Computed values

chalcopyrite AgInS2 (space group I-42d), bands: hse06, direction: fastest, kelvin: 300, field: 100, length: 50, height: 0.6 / ensemble Monte Carlo (on r2SCAN's valleys corrected by HSE06, with an input set by hand) (remark: with an input chosen by hand) / electron mobility along the field by Monte Carlo 940 cm²/(V s)
sodium selenate (space group #70) / r2SCAN+rVV10 / bulk modulus 47 GPa
Na6RhH8 (space group Fm-3m) / linear response in r2SCAN / electron-phonon coupling λ 0.33
Ge1 O8 Ti3 (space group #115), temperature: 300 / Boltzmann equation in r2SCAN+U / mean lattice thermal conductivity at 300 K by the Boltzmann equation in r2SCAN+U 11.31 W/(m K) / lattice thermal conductivity in r2SCAN+U at 300 K in the worst direction 6.33 W/(m K) / ratio of the lattice thermal conductivity in r2SCAN+U at 300 K in the best direction to that in the worst 2.2 / mean width of the phonons, as a share of their frequency, in r2SCAN+U at 300 K 2.4 % / share of the lattice thermal conductivity that is tunnelling between modes at 300 K by the Boltzmann equation in r2SCAN+U 5.59 %